Calculated properties

PBE predicts that the Cu-Co-Pt-Ni compound CuCoPtNi [Pmmm, orthorhombic] (+0.75% (100) biaxial strain) (remark: doubtful: it includes the strain energy of another functional's geometry) has a total energy per atom referenced to zero strain of -7.121 meV atom⁻¹.
LDA+U gives ZnHgTe2 (zinc mercury telluride) [R3m, rhombohedral] (+2% (0001) biaxial strain) a total energy per atom referenced to zero strain of 6.481 meV atom⁻¹ and a mean in-plane stress (negative in compression) of 1.688 GPa.
PBE predicts that MgCdZn2O4 (magnesium cadmium zinc oxide) [Pm, monoclinic] (+3% (100) biaxial strain) has a total energy per atom referenced to zero strain of 5.581 meV atom⁻¹ and a mean in-plane stress (negative in compression) of 2.180 GPa.
PBEsol predicts that wurtzite InAs [P63mc] (+0.5% biaxial strain in the (11-20) plane) has a total energy per atom referenced to zero strain of 0.403 meV atom⁻¹ and a mean in-plane stress (negative in compression) of 0.495 GPa.
PBEsol gives a sheet of HfSnSeS3 (-1% uniaxial strain along a shortest lattice vector) a total energy per atom referenced to zero strain of 0.950 meV atom⁻¹ and a uniaxial membrane stress (negative in compression) of -0.751 N/m.
LDA gives 2H-GaSb ([1-100], [11-20] shear strain component = +3.38%) a total energy per atom referenced to zero strain of 3.321 meV atom⁻¹ and a shear stress component of 1.130 GPa.
MACE-MPA-0 (machine-learned potential) predicts that Sc4AlN5 (scandium aluminum nitride) [R-3m, rhombohedral] ([11-20], [0001] shear strain component = +3.6%) has a total energy per atom referenced to zero strain of 6.221 meV atom⁻¹ and a shear stress component of 5.076 GPa.
LDA gives B2 NiMn [Pm-3m, cubic] (-1% (001) biaxial strain) (remark: doubtful) a total energy per atom referenced to zero strain of 0.918 meV atom⁻¹.
r²SCAN predicts that Ge2SSe3 [C2, monoclinic] (+1.2% (001) biaxial strain) has a total energy per atom referenced to zero strain of 0.886 meV atom⁻¹ and a mean in-plane stress (negative in compression) of 0.471 GPa.
PBE gives InGaN2 [Pmn21] (-2% uniaxial strain along [010]) a total energy per atom referenced to zero strain of 3.613 meV atom⁻¹ and a uniaxial stress σ (positive in tension) of -4.071 GPa.
rSCAN predicts that zinc-blende GaAs [F-43m] (-1.5% biaxial strain in the (001) plane) has a total energy per atom referenced to zero strain of 4.199 meV atom⁻¹ and a mean in-plane stress (negative in compression) of -1.988 GPa.
r²SCAN predicts that Ga4P3As [Amm2, orthorhombic] ([100] axis strained uniaxially by +2.25%) has a total energy per atom referenced to zero strain of 4.480 meV atom⁻¹ and a uniaxial stress σ (positive in tension) of 3.022 GPa.
PBE predicts that zinc-blende CdTe [F-43m, cubic] ([001] axis strained uniaxially by +1.6%) has a total energy per atom referenced to zero strain of 0.641 meV atom⁻¹ and a uniaxial stress σ (positive in tension) of 0.391 GPa.
vdW-DF-C09 predicts that 4H-SiC (+2.25% (0001) biaxial strain) has a total energy per atom referenced to zero strain of 18.72 meV atom⁻¹ and a mean in-plane stress (negative in compression) of 12.01 GPa.
PET-OMAD-S (machine-learned potential) gives InB2N3 [Cm, monoclinic] ([100], [010] shear strain component = +1.5%) a total energy per atom referenced to zero strain of 1.156 meV atom⁻¹ and a shear stress component of 2.280 GPa.
PBE+D3(BJ) gives Bi3Te2Se [P3m1, trigonal] (uniaxial strain ∥ [1-100]: -4.5%, transverse dimensions constant) a total energy per atom referenced to zero strain of 18.86 meV atom⁻¹ and a uniaxial stress σ (positive in tension) of -4.276 GPa.
PET-MAD-S 1.6 (machine-learned potential) predicts that Ga2Al5P2As5 [R3m, rhombohedral] ([1-100] axis strained uniaxially by -3%) has a total energy per atom referenced to zero strain of 6.970 meV atom⁻¹ and a uniaxial stress σ (positive in tension) of -3.336 GPa.
SevenNet-0 (machine-learned potential) predicts that Ba2NbZrO6 (barium niobium zirconium oxide) [P4/mmm, tetragonal] (-1.5% (100) biaxial strain) has a total energy per atom referenced to zero strain of 6.710 meV atom⁻¹ and a mean in-plane stress (negative in compression) of -4.957 GPa.
RPBE gives HfTiO4 [Pnc2] (+1.2% biaxial strain in the (001) plane) a total energy per atom referenced to zero strain of 3.246 meV atom⁻¹ and a mean in-plane stress (negative in compression) of 3.862 GPa.
r²SCAN predicts that MgVAsO6 [Cm, monoclinic] ([001] axis strained uniaxially by +0.75%) has a total energy per atom referenced to zero strain of 0.176 meV atom⁻¹ and a uniaxial stress σ (positive in tension) of 0.787 GPa.
PBE gives LaYAl2O6 (lanthanum yttrium aluminum oxide) [R32, rhombohedral] ([0001] axis strained uniaxially by -2%) a total energy per atom referenced to zero strain of 4.783 meV atom⁻¹ and a uniaxial stress σ (positive in tension) of -6.902 GPa.
PBEsol gives Cu6InAuS4 [R-3] (-1% biaxial strain in the (10-10) plane) (remark: doubtful: the cells may differ in a second way, such as a distortion that only some of them made, so their differences needn't come from the stated change) a total energy per atom referenced to zero strain of 0.155 meV atom⁻¹ and a mean in-plane stress (negative in compression) of -0.300 GPa.
PET-OMAD-S+D3(BJ) (machine-learned potential) gives InSc3O6 [R3] (+1% biaxial strain in the (0001) plane) a total energy per atom referenced to zero strain of 2.511 meV atom⁻¹ and a mean in-plane stress (negative in compression) of 3.543 GPa.
rigid-ion Morse (force field) gives brookite TiO2 [Pbca] (+3% biaxial strain in the (100) plane, other dimensions held) a total energy per atom referenced to zero strain of 26.67 meV atom⁻¹ and a mean in-plane stress (negative in compression) of 12.09 GPa.